First-principles data

Ge3CO8 (Cmmm), on the lattice of Si3CO8 by DFT-PBEsol => average nearest-neighbor distance ⟨dNN⟩ 1.681 angstrom, mean bond length between the Ge site and its 6 nearest neighbours 1.814 angstrom
ordered Mg0.5Zn0.5O (C2/m), +3% uniaxial strain along [010], other dimensions held by DFT-r2SCAN => average nearest-neighbor distance ⟨dNN⟩ 2.113 angstrom, shortest Zn–neighbor distance in the first coordination shell 2.116 angstrom, longest Zn bond length in the first coordination shell 2.167 angstrom
Sn7Ge3Si2 (P3m1), -2.4% uniaxial strain along [1-100], other dimensions held by DFT-PBE => average nearest-neighbor distance ⟨dNN⟩ 2.612 angstrom, shortest Ge–neighbor distance in the first coordination shell 2.486 angstrom, longest Ge bond length in the first coordination shell 2.685 angstrom
TlSe-type thallium indium telluride (I4/mcm), on the lattice of TlInSe2 by DFT-r2SCAN => average nearest-neighbor distance ⟨dNN⟩ 2.949 angstrom, mean bond length between the Te site and its 2 nearest neighbours 2.785 angstrom
ordered Sc0.75In0.25N (Pm-3m), on the lattice of Ti3InN4 by DFT-PBEsol => average nearest-neighbor distance ⟨dNN⟩ 2.167 angstrom, mean bond length between the Sc site and its 6 nearest neighbours 2.167 angstrom
Zn4CdMg3O8 (Pm), +2.4% biaxial strain in the (001) plane, other dimensions held by DFT-r2SCAN => average nearest-neighbor distance ⟨dNN⟩ 2.007 angstrom, shortest Cd–neighbor distance in the first coordination shell 2.192 angstrom, longest Cd bond length in the first coordination shell 2.266 angstrom
BaGe (Cmcm), +2% uniaxial strain along [100], other dimensions held by DFT-PBE => average nearest-neighbor distance ⟨dNN⟩ 3.093 angstrom, shortest Ge–neighbor distance in the first coordination shell 2.686 angstrom, longest Ge bond length in the first coordination shell 2.686 angstrom
Al2YLaO6 (I-42m), -3.6% uniaxial strain along [100], other dimensions held by DFT-PBEsol => average nearest-neighbor distance ⟨dNN⟩ 1.969 angstrom, shortest Al–neighbor distance in the first coordination shell 1.857 angstrom, longest Al bond length in the first coordination shell 1.889 angstrom
nitratine (NaNO3) (R-3c), -3% biaxial strain in the (0001) plane, other dimensions held by DFT-PBE => average nearest-neighbor distance ⟨dNN⟩ 1.487 angstrom, shortest N–neighbor distance in the first coordination shell 1.265 angstrom, longest N bond length in the first coordination shell 1.265 angstrom
NiB (Pnma) by DFT-PBE => average nearest-neighbor distance ⟨dNN⟩ 1.954 angstrom, length of lattice vector a 5.507 angstrom, b lattice parameter 2.975 angstrom, cell length c 3.965 angstrom, mean bond length between the Ni site and its 7 nearest neighbours 2.161 angstrom
Fe4ZnCaO8 (R3m), -1.5% uniaxial strain along [1-100] by DFT-PBE (remark: doubtful: the cells may differ in a second way, such as a distortion that only some of them made, so their differences needn't come from the stated change) => average nearest-neighbor distance ⟨dNN⟩ 1.961 angstrom, shortest Fe–neighbor distance in the first coordination shell 1.908 angstrom, longest Fe bond length in the first coordination shell 2.275 angstrom, average lateral strain 0.625 %
Ge3SiO8 (P2), +1.5% shear strain between [001] and [010] by DFT-PBE => average nearest-neighbor distance ⟨dNN⟩ 1.844 angstrom, shortest O–neighbor distance in the first coordination shell 1.794 angstrom, longest O bond length in the first coordination shell 2.000 angstrom
h-boron nitride, +2.4% uniaxial strain along [11-20], other dimensions held by rev-vdW-DF2 => average nearest-neighbor distance ⟨dNN⟩ 1.456 angstrom, shortest B–neighbor distance in the first coordination shell 1.456 angstrom, longest B bond length in the first coordination shell 1.473 angstrom
FeCoNi (I4mm), +2% biaxial strain in the (100) plane, other dimensions held by DFT-PBE => average nearest-neighbor distance ⟨dNN⟩ 2.490 angstrom, shortest Fe–neighbor distance in the first coordination shell 2.490 angstrom, longest Fe bond length in the first coordination shell 2.590 angstrom
AlGaAu (F-43m), on the lattice of CuGaAl by DFT-PBEsol => average nearest-neighbor distance ⟨dNN⟩ 2.481 angstrom, mean bond length between the Au site and its 8 nearest neighbours 2.481 angstrom
Cd4Te3Se (P-43m), +5.4% shear strain between [001] and [110] by DFT-PBEsol => average nearest-neighbor distance ⟨dNN⟩ 2.715 angstrom, shortest Cd–neighbor distance in the first coordination shell 2.667 angstrom, longest Cd bond length in the first coordination shell 2.820 angstrom
lanthanum rhodium oxide (R-3c), on the lattice of LaCoO3 by DFT-PBE => average nearest-neighbor distance ⟨dNN⟩ 2.041 angstrom, mean bond length between the Rh site and its 6 nearest neighbours 1.982 angstrom
ordered Zr0.25Ti0.75O2 (C222), +2.4% shear strain between [100] and [010] by DFT-PBE (remark: doubtful: the cells may differ in a second way, such as a distortion that only some of them made, so their differences needn't come from the stated change) => average nearest-neighbor distance ⟨dNN⟩ 1.937 angstrom
Tc2ThSi2 (I4/mmm), +1.6% biaxial strain in the (001) plane, other dimensions held by DFT-r2SCAN => average nearest-neighbor distance ⟨dNN⟩ 2.599 angstrom, shortest Si–neighbor distance in the first coordination shell 2.434 angstrom, longest Si bond length in the first coordination shell 2.665 angstrom
CdO (P3221), on the lattice of HgO by PBE+D3(BJ) => average nearest-neighbor distance ⟨dNN⟩ 2.340 angstrom, mean bond length between the Cd site and its 2 nearest neighbours 2.340 angstrom
SnHfSe4, two-dimensional (2D) nanosheet, on the lattice of HfSnS4 by DFT-PBE => average nearest-neighbor distance ⟨dNN⟩ 2.677 angstrom, out-of-plane distance between the outermost atoms 3.299 angstrom, mean bond length between the Se site and its 3 nearest neighbours 2.695 angstrom
Pb3Cd2Se5 (C2/m), +2% biaxial strain in the (001) plane, other dimensions held by DFT-r2SCAN => average nearest-neighbor distance ⟨dNN⟩ 2.892 angstrom, shortest Cd–neighbor distance in the first coordination shell 2.804 angstrom, longest Cd bond length in the first coordination shell 3.098 angstrom
V2SnS6, two-dimensional (2D) nanosheet, on the lattice of SnPt2S6 by DFT-PBE => average nearest-neighbor distance ⟨dNN⟩ 2.440 angstrom, out-of-plane distance between the outermost atoms 2.695 angstrom, mean bond length between the V site and its 6 nearest neighbours 2.419 angstrom
Sb4GaVO10 (Cm), -2.4% biaxial strain in the (001) plane, other dimensions held by DFT-PBE => average nearest-neighbor distance ⟨dNN⟩ 1.901 angstrom, shortest V–neighbor distance in the first coordination shell 1.718 angstrom, longest V bond length in the first coordination shell 1.730 angstrom
trinickel tellurate (R3), +2% biaxial strain in the (0001) plane, other dimensions held by DFT-PBEsol => average nearest-neighbor distance ⟨dNN⟩ 2.017 angstrom, shortest Ni–neighbor distance in the first coordination shell 2.029 angstrom, longest Ni bond length in the first coordination shell 2.155 angstrom
Ni5Pd3Si8 (Cm), +3% uniaxial strain along [001], other dimensions held by DFT-PBE => average nearest-neighbor distance ⟨dNN⟩ 2.353 angstrom, shortest Si–neighbor distance in the first coordination shell 2.261 angstrom, longest Si bond length in the first coordination shell 2.819 angstrom
PtBaGe (P-6m2), on the lattice of BaPtSb by DFT-PBEsol => average nearest-neighbor distance ⟨dNN⟩ 2.935 angstrom, mean bond length between the Ge site and its 3 nearest neighbours 2.619 angstrom
ordered SnS0.5Se0.5, two-dimensional (2D) nanosheet by DFT-PBE => average nearest-neighbor distance ⟨dNN⟩ 2.657 angstrom, out-of-plane distance between the outermost atoms 2.814 angstrom, length of lattice vector a 4.170 angstrom, mean bond length between the Sn site and its 3 nearest neighbours 2.757 angstrom
SnCdCu2Te2S2 (Fmm2), +3% biaxial strain in the (001) plane, other dimensions held by DFT-PBEsol => average nearest-neighbor distance ⟨dNN⟩ 2.477 angstrom, shortest Sn–neighbor distance in the first coordination shell 2.538 angstrom, longest Sn bond length in the first coordination shell 2.789 angstrom
WVS2Se2, two-dimensional (2D) nanosheet, on the lattice of NbWS2Se2 by DFT-PBE => average nearest-neighbor distance ⟨dNN⟩ 2.447 angstrom, out-of-plane distance between the outermost atoms 3.216 angstrom, mean bond length between the V site and its 6 nearest neighbours 2.446 angstrom
AlInO3 (R3c), +2% biaxial strain in the (0001) plane, other dimensions held by DFT-PBE => average nearest-neighbor distance ⟨dNN⟩ 1.977 angstrom, shortest In–neighbor distance in the first coordination shell 2.159 angstrom, longest In bond length in the first coordination shell 2.313 angstrom
alpha-dirhodium trioxide, +3% biaxial strain in the (0001) plane, other dimensions held by DFT-PBE => average nearest-neighbor distance ⟨dNN⟩ 2.103 angstrom, shortest O–neighbor distance in the first coordination shell 2.103 angstrom, longest O bond length in the first coordination shell 2.112 angstrom